Simulation summary

MgHfSe3 in R-3 was studied in PBEsol, where its elastic stiffness constant C$_{13}$ equals 44.36 GPa, its elastic stiffness constant C$_{33}$ equals 103.5 GPa, its elastic stiffness constant C$_{44}$ equals 28.47 GPa, its Poisson's ratio (Hill) equals 0.305, its longitudinal sound speed in the polycrystalline material equals 4.066 km/s and its transverse acoustic velocity v$_T$ in polycrystalline form equals 2.153 km/s.